Computed values

alpha-O (C2/m) by LDA → largest atomic spin magnetic moment 0.578 Bohr magnetons
TiNi4Al5 (P4/mmm), on the lattice of CoNi4Al5 by HSE → theoretical E$_{gap}$ 0.0 eV
LiNbO3-type ZnTiO$_3$, under biaxial strain of -3% in the (0001) plane by r²SCAN → theoretical lowest direct band-gap energy E$_{dir}$ 3.239 eV [lab value: unstrained ZnTiO3 (R-3): band gap = 3.1 eV]
Cs2AuBr (R-3m) by SevenNet-0 (machine-learned potential) → lowest zone-center optical phonon frequency (negative if imaginary) 30.64 1/cm
trigonal Hf$_4$TiS$_6$Se$_4$ (No. 156) by HSEsol → theoretical E$_{gap}$ 0.9 eV
monoclinic Cd$_2$Br$_3$Cl$_3$ (No. 5), external pressure of 1 GPa by DSH → theoretical lowest direct band-gap energy E$_{dir}$ 5.034 eV
rhombohedral RbKH$_2$ (No. 160) by WC → theoretical E$_{gap}$ 3.1 eV
hexagonal LiIO$_3$ (No. 173), under biaxial strain of +0.8% in the (0001) plane by r²SCAN (remark: without LO-TO splitting) → ω$_{max}$(Γ) 814 1/cm [lab value: unstrained LiIO3 (P63): highest zone-centre phonon = 848 cm⁻¹ (single crystal, E1 polar mode, Raman)]
hexagonal Co$_6$ZnGaPb$_4$ (No. 191) by PBEsol+SOC (remark: doubtful) → net magnetization 0.3 Bohr magnetons per atom
cubic NaBaAlH$_6$ (No. 216) by EV93 (remark: doubtful) → m$_e$* 0.47 m_e
trigonal Cd$_2$Al$_2$Se$_3$Te$_2$ (No. 164) by LDA+U (remark: without LO-TO splitting) → ω$_{max}$(Γ) 450 1/cm
C5Sn3 (R3m) by SevenNet-l3i5 (machine-learned potential) → E$_f$ 1.4 eV/atom
monoclinic MgSnO$_3$ (No. 11) by HSE → lattice constant a 5.396 Å, b-axis length 3.236 Å, unit cell dimension c 7.823 Å, crystallographic density D$_x$ 4.871 g/cm^3, mean NN distance 1.994 Å, lattice parameter β (conventional cell) 107.6 deg
orthorhombic Ca$_4$MgTe$_4$S (No. 71) by SevenNet-l3i5+D3(BJ) (machine-learned potential) → atomic volume 28 Å³ per atom
tetragonal SrAgSi (No. 119) by GGA-PBEsol → bulk resistivity × MFP, basal plane 22.96 10⁻¹⁶ Ω m², out-of-plane (c-axis) ρλ product 22.23 10⁻¹⁶ Ω m², VRH Poisson's ratio 0.315, isotropic aggregate V$_P$ 4.155 km s⁻¹, transverse sound velocity v$_t$ of the polycrystalline aggregate 2.161 km s⁻¹, Debye temperature (elastic) 248.7 K
TaSiCSn (R3m) by PET-OMat-S (machine-learned potential) → lowest zone-center optical phonon frequency (negative if imaginary) 57.34 1/cm
rhombohedral Mg$_7$S$_2$Se$_3$Te$_2$ (No. 160) by r²SCAN → harmonic mean of the directional hole effective masses 0.528 m_e
orthorhombic Ca$_3$S$_2$Se (No. 71) by GGA-PBEsol → harmonic mean of the directional hole effective masses 0.468 m_e, Voigt–Reuss–Hill shear modulus 39.15 GPa, polycrystalline Young's modulus (Hill) 95.88 GPa, VRH Poisson's ratio 0.225, isotropic aggregate V$_P$ 5.946 km s⁻¹
trigonal HfSn$_2$S$_4$Se$_2$ (No. 164) by optB88-vdW → theoretical E$_{gap}$ 0.7 eV
Li3Ag (Cmmm) by r2SCAN+D3(BJ) → density of states within about 0.2 eV of the Fermi energy 0.365 states/eV per atom, average band velocity magnitude at E$_F$ 7.858 10⁵ m/s
rhombohedral LiInSeTe (No. 160) by r²SCAN → theoretical lowest direct band-gap energy E$_{dir}$ 1.415 eV
hexagonal GaO (No. 186) by RPA@r2SCAN → ΔE relative to Immm 662.5 meV per atom
rhombohedral AlB$_3$As$_4$ (No. 160), external pressure of 4 GPa by HSE → theoretical E$_{gap}$ 0.5 eV
tetragonal Sr$_3$Sc$_2$O$_5$S (No. 123), under biaxial strain of +2.25% in the (001) plane by GGA-PBEsol → E(ε) − E(0) 11.46 meV per atom, average in-plane stress (σ$_{xx}$ + σ$_{yy}$)/2 (tensile > 0) 5.027 GPa